{"compound": "ordered In0.75Al0.25Sb", "space_group": "Amm2", "method": "PET-OMAD-S (machine-learned potential)", "formation enthalpy [eV/atom]": -0.08}
{"compound": "ordered Mg0.2Cd0.8O", "space_group": "I4/mmm", "system": "(110) surface, 9.3 Å thin film", "method": "r²SCAN", "γ_surf [J/m^2]": 0.70}
{"compound": "Al1 Ca2 Ir2", "space_group": "Immm", "method": "HSE06", "computed bandgap [eV]": 0.00}
{"compound": "In5 Se6", "space_group": "C2/m", "system": "Cd_In defect (site 2 of 3), on 1 of 15 sublattice sites", "method": "HSE06", "mean density of states in a window of roughly ±0.4 eV centred on EF [states/eV per atom]": 0.196}
{"compound": "Co1 Ni1 Si3 Zr3", "space_group": "Amm2", "system": "Au_Ni defect, on 1 of 6 sublattice sites", "method": "r2SCAN+rVV10", "mean density of states in a window of roughly ±0.4 eV centred on EF [states/eV per atom]": 0.624}
{"compound": "Cu5 Sc1 Sn2", "space_group": "P4/mmm", "method": "r²SCAN", "a-axis length [Å]": 4.265, "cell parameter along the c axis [Å]": 6.733}
{"compound": "Mo2 V1", "space_group": "I4/mmm", "method": "r²SCAN", "mean density of states in a window of roughly ±0.2 eV centred on EF [states/eV per atom]": 0.483, "mean Fermi velocity ⟨vF⟩ [10⁵ m/s]": 7.116}
{"compound": "rutile-type WO2", "method": "r2SCAN+SOC", "remark": "doubtful", "mean density of states in a window of roughly ±0.2 eV centred on EF [states/eV per atom]": 0.241}
{"compound": "Ag1 Au3 In8", "space_group": "P422", "method": "r²SCAN", "remark": "doubtful", "mean density of states in a window of roughly ±0.4 eV centred on EF [states/eV per atom]": 0.320}
{"compound": "Au1 Li1 S2", "space_group": "C2/m", "system": "(110) surface, 12.6 Å thin film", "method": "BEEF-vdW", "electron affinity (EA) [eV]": 4.92}
{"compound": "ilmenite CdSnO3", "space_group": "R-3", "system": "neutral Cd vacancy, 40-atom cell", "method": "r²SCAN", "average outward displacement of the defect's nearest neighbors [Å]": 0.091, "largest host-atom relaxation distance [Å]": 0.153}
{"compound": "Fe1 P4 Ru1", "space_group": "P2/m", "method": "r2SCAN+rVV10", "formation enthalpy [eV/atom]": -0.56}
{"compound": "ordered Ga0.625Al0.375P", "space_group": "Pm", "system": "neutral V_P defect (site 3 of 8), 32-atom host supercell", "method": "LDA", "remark": "doubtful", "total spin moment per cell [μ_B]": 0.000, "highest spin moment of any atom [μ_B]": 0.000}
{"compound": "VNiGa", "space_group": "I4mm", "method": "TM", "mean density of states in a window of roughly ±0.2 eV centred on EF [states/eV per atom]": 0.699, "mean Fermi velocity ⟨vF⟩ [10⁵ m/s]": 2.745}
{"compound": "Tl2RuCl2Br4", "space_group": "C2/m", "method": "HSE06", "highest spin moment of any atom [μ_B]": 1.519}
{"compound": "Al4 Si1", "space_group": "I4/m", "method": "r²SCAN", "formation enthalpy [eV/atom]": 0.11}
{"compound": "Mo8 Nb2 W1", "space_group": "C2/m", "system": "(001) surface, 20.4 Å thin film", "method": "GGA-PBEsol", "mean density of states in a window of roughly ±0.2 eV centred on EF [states/eV per atom]": 0.713}
{"compound": "Cu2 Ga2 Y1 Zr1", "space_group": "P-6m2", "system": "(11-20) surface, 6.4 Å thin film", "method": "optB88-vdW", "mean density of states in a window of roughly ±0.2 eV centred on EF [states/eV per atom]": 0.971}
{"compound": "Nb1 Si2 Ti2", "space_group": "P4/mbm", "system": "Mn_Ti defect, on 1 of 12 sublattice sites", "method": "HSE06", "remark": "doubtful: it includes the strain energy of another functional's geometry", "substitutional energy [eV]": 2.05}
{"compound": "Al1 Cu1 Zn2", "space_group": "I4/mmm", "method": "r2SCAN+D4", "formation enthalpy [eV/atom]": -0.03}
{"compound": "Cs2LuAgF6", "space_group": "Fm-3m", "system": "(110) surface, 12.9 Å film", "method": "SevenNet-0 (machine-learned potential)", "γ_surf [J/m^2]": 0.26}
{"compound": "YMnCo4", "space_group": "F-43m", "system": "Fe substituting for Mn, 1 in 4", "method": "HSE06", "substitutional energy [eV]": 0.07}
{"compound": "Sb4 Te3", "space_group": "R-3m", "experiment": "a = 4.26, c = 41.55 Å (laitakarite type)", "method": "r²SCAN", "a-axis length [Å]": 4.316, "cell parameter along the c axis [Å]": 43.40}
{"compound": "Lu4 Na4 S7 Se1", "space_group": "R3m", "method": "PET-OMAD-S (machine-learned potential)", "mean atomic volume [Å3/atom]": 21.6}